DFT results

* Ca4MgTeS4 in Immm: SevenNet-0 (machine-learned potential) (remark: doubtful: the cell and its end members may not have kept one structure) enthalpy of mixing ΔH_mix from the Immm end members Ca4MgS5 and Ca4MgTe5 44.52 meV/atom